Calculated properties

According to PBEsol, Te incorporated on the As sublattice in CuAu-I-type AsGa$_2$Sb (sublattice concentration 1/8) has a unit-cell parameter a of 4.209 Å, a c-axis length of 5.927 Å, a ⟨d⟩ from the doped site to its 4 NNs of 2.748 Å and a relative change in volume per atom of 2.608 %.
According to PBEsol, a (001)-oriented slab of Cu$_2$Sb (film thickness ~12 Å) has a DOS within ~0.2 eV of E$_F$ of 0.405 states/eV per atom.
According to LDA, LiMgPdSn-type CoFeRuSi(110) (d$_{slab}$ = 4.0 Å) has a net spin moment of 0.99 μB/atom.
At the r²SCAN level, an ultrathin sheet of 1T-HfS$_2$ (4L) shows an ionisation energy of 6.61 eV.
At the PET-OMAD-S (machine-learned potential) level, C$_2$GeSi$_3$(100) (I-4m2, #119) (d$_{slab}$ = 6.5 Å) shows a specific surface energy of 1.44 J/m2.
At the LDA level, Ca$_2$F$_6$Sr(100) (I4/mmm, #139) (d$_{slab}$ = 7.8 Å) shows a conduction band minimum below the vacuum level of 1.30 eV.
According to r²SCAN, the (110) surface of tetragonal LaC2 (I4/mmm) (5.5 Å film) has a DOS within ~0.2 eV of E$_F$ of 0.284 states/eV per atom.
According to HSE06@PBE, CLi(100) (Immm, #71) (d$_{slab}$ = 10.9 Å) has a conduction band minimum below the vacuum level of 2.27 eV.
According to SevenNet-l3i5+D3(BJ) (machine-learned potential), Ba$_3$Cl$_4$F$_4$Sr (I4mm, #107) has a G$_{VRH}$ of 17.97 GPa, a VRH Young's modulus of 47.43 GPa, an ω$_{max}$(Γ) of the simulation cell of 293.0 1/cm, an enthalpy of mixing ΔH$_{mix}$ from the P4/nmm end members BaFCl and SrFCl of 8.242 meV atom⁻¹, an isotropic Poisson ratio (VRH) of 0.320 and a longitudinal wave velocity of the polycrystalline aggregate of 3.931 km/s.
At the LDA level, Ge substituting for Sb (next to 1 Al and 3 In) in InGa2Al2Sb5 (Cm) (1 in 15) shows a computed E$_{LUMO}$ − E$_{HOMO}$ of 0.000 eV.
According to revTPSS, Janus SnSSe (P3m1) has a hole effective mass (harmonic mean over directions) of 0.699 m₀.
At the LDA level, a neutral H interstitial in YSc5N6 (P-3m1) (36-atom cell, from the pure elements) shows a formation enthalpy of 0.30 eV.
According to PBEsol, a neutral Cu vacancy (site 2 of 3) in η2-AlCu (supercell size: 30 atoms) (remark: doubtful) has a DOS within ~0.4 eV of E$_F$ of 0.210 states/eV per atom.
At the r²SCAN level, AlGaPSb (Pm) shows a G$_{VRH}$ of 39.17 GPa, a VRH Young's modulus of 98.23 GPa, an isotropic Poisson ratio (VRH) of 0.254, an empirical Vickers hardness estimate of 5.915 GPa, a longitudinal wave velocity of the polycrystalline aggregate of 5.310 km/s and a transverse elastic wave velocity in the polycrystal of 3.050 km/s.
At the PET-OMat-S (machine-learned potential) level, GeSiTi$_2$(010) (C2/m, #12) (d$_{slab}$ = 7.3 Å) shows a specific surface energy of 1.54 J/m2.
According to LDA, Ag (Fm-3m) has a DOS within ~0.2 eV of E$_F$ of 0.276 states/eV per atom and a Fermi velocity averaged over the Fermi surface of 13.83 10⁵ m/s.
At the PBEsol level, a sheet of ZrSnSe2S2 shows a WF of 5.88 eV.
According to PBEsol, the (110) surface of rutile TiO2 (P42/mnm) (6.5 Å film) has a conduction band minimum below the vacuum level of 5.17 eV. Experimentally, TiO2 (rutile, P42/mnm) has an electron affinity of 3.9 eV (approximate).
At the PET-MAD-S 1.6 (machine-learned potential) level, LaB12 (Fm-3m) shows a volume of 8.4 A^3/atom.
At the PBE level, CoSe(11-20) (P6$_3$/mmc, #194) (d$_{slab}$ = 3.5 Å) (remark: doubtful: it includes the strain energy of another functional's geometry) shows a specific surface energy of -0.10 J/m2.
At the PBEsol level, a neutral Sb vacancy in a sheet of BiSbTe$_3$ (supercell size: 20 atoms) (remark: doubtful: the moment doesn't fit the electron count, so bands are partly filled on this k-mesh) shows a total spin moment per cell of 0.756 Bohr magnetons and a largest local spin magnetic moment μ$_{spin}$ of 0.049 Bohr magnetons.
According to PET-OMAD-S (machine-learned potential), Pd incorporated on the Cu sublattice (site 1 of 2) in famatinite-type Cu$_3$SbSe$_4$ (sublattice concentration 1/12) has a substitution energy of 0.33 eV.
According to PBE0@PBE, Mg$_3$O$_4$Zn(11-20) (P3m1, #156) (d$_{slab}$ = 6.4 Å) has a computed smallest valence-to-conduction band gap at the same k-point of 4.929 eV.
According to PBEsol, a (11-20)-oriented slab of NTa (approximately 7 Å thick, with V on the outermost Ta sites) has a net spin moment of 0.32 μB/atom.
At the PBEsol level, Ag incorporated on the Pd sublattice (site 2 of 3) in Pd$_4$Y$_3$ (R-3, #148) (sublattice concentration 1/16) shows a substitution energy of 1.02 eV.
According to SevenNet-0 (machine-learned potential), a neutral Y vacancy in F$_5$SiY$_3$ (P-62m, #189) (27-atom supercell, referenced to the pure elements) has a formation enthalpy of 2.49 eV.
According to LDA, GeSi (P3m1, #156) has a computed widest band gap in the vicinity of the Fermi level of 0.402 eV and a computed E$_{LUMO}$ − E$_{HOMO}$ of 0.402 eV. As measured, Si0.5Ge0.5 (alloy, amorphous) has an optical gap of 1.45 eV (film, hydrogenated a-Si,Ge:H, about 50 at.% Ge, glow discharge, Tauc plot).
According to HSE06@PBE, C (Fd-3m, #227) has a computed widest band gap in the vicinity of the Fermi level of 5.242 eV and a computed E$_{LUMO}$ − E$_{HOMO}$ of 5.242 eV. Measurements on it find a band gap of 5.4 eV (diamond, 0 K).
At the PBEsol level, AsC$_{11}$Si$_6$Ti$_6$ (P3m1, #156) (pair arrangement: intermediate) shows a computed widest band gap in the vicinity of the Fermi level of 0.568 eV and a computed E$_{LUMO}$ − E$_{HOMO}$ of 0.052 eV.
According to r²SCAN, a neutral W vacancy in ε-CW$_2$ (supercell size: 27 atoms) has an average outward displacement of the defect's nearest neighbors of -0.054 Å and a maximum host-atom displacement of 0.120 Å.
At the PBEsol level, NaLi3I4 (Pm-3m) shows a transverse elastic wave velocity in the polycrystal of 1.761 km/s and a Debye characteristic temperature from elastic data of 192.3 K.
According to PBE+D3(BJ), a neutral Mo-on-W antisite in Mo$_3$S$_7$SeW (P3m1, #156) (supercell size: 48 atoms) has an average outward displacement of the defect's nearest neighbors of -0.001 Å and a maximum host-atom displacement of 0.006 Å.